Computed values

At the HSE06 level, a neutral Vac(Pd) center in WPd2 intermetallic (Immm) (supercell of 27 atoms, under palladium-rich conditions) (remark: doubtful: it includes the strain energy of another functional's geometry) shows an energy of formation of 2.93 eV.

According to r2SCAN+SOC, a Sb(W) center in tungsten germanide WGe2 (I4/mmm) (1 in every 9 substituted) has an electronic density of states near the Fermi level (within about 0.4 eV) of 0.283 states/eV per atom.

At the PET-MAD-S 1.6+D3(BJ) (machine-learned potential) level, KSnFBr2 (P21/m) shows a Voigt–Reuss–Hill shear modulus of 9.43 GPa, an isotropic Young's modulus in the Voigt–Reuss–Hill (VRH) scheme of 24.09 GPa and a Voigt-Reuss-Hill Poisson ratio ν_VRH of 0.278.

At the LDA level, a 2D slab of CaTlSCl (R3m) (1 layer thick) shows a calculated electronic band gap of 2.76 eV.

According to r2SCAN, a neutral I-on-Br antisite (site 1 of 2) in PtBr2I2 (P-1) (30-atom cell, from the pure elements) (remark: doubtful: it includes the strain energy of another functional's geometry) has an energy of formation of 0.29 eV.

According to optPBE-vdW, a neutral Li interstitial in double perovskite Ba2MoNiO6 (Fm-3m) (40-atom cell) (remark: not the ground state) has a calculated largest energy gap near the Fermi level of 0.787 eV and a calculated HOMO-LUMO energy gap ΔE_HL of 0.000 eV.

At the r2SCAN level, the (100) surface of Pt2Cu (Cmcm) (5.6 Å film) shows an electronic density of states near the Fermi level (within about 0.2 eV) of 1.266 states/eV per atom.

According to HSE06, Pb4SnSSe4 (R3m) has a calculated minimum direct energy gap of 0.539 eV.